Crystal  Symmetry  Method  net spin moment [μB/atom]
CuVF8  P2_12_12  r²SCAN+U  0.0
CsCu3S2  P-3m1  r²SCAN+rVV10  0.0
KBiHfS4  Pmma  r2SCAN meta-GGA  0.0
BaAl2Te4  I422  r²SCAN+rVV10  0.0
Ni3AuSi6  R-3m  r2SCAN meta-GGA  0.0
LiCuMgS2  P2/m  r²SCANh  0.0
NiBi2  Pmma  r²SCAN+rVV10  0.0
KRu(CO3)2  R-3  r2SCAN meta-GGA  0.0
BaZn2P2  P6_3/mmc  r2SCAN meta-GGA  0.0
URu2Sn  Fm-3m  DFT (PBE)  0.5
AgBi2O2I3  I4/mmm  r²SCAN+rVV10  0.0
Li2MnBr6  R-3  r²SCAN+rVV10  0.3
PN2  Pa-3  r2SCAN meta-GGA  0.0
Hf2NbWN2  P4mm  r2SCAN meta-GGA  0.0
TiNb2Sn  P4_2/mmc  DFT (PBE)  0.1
Li5Fe3O8  P1  r²SCAN+U  0.2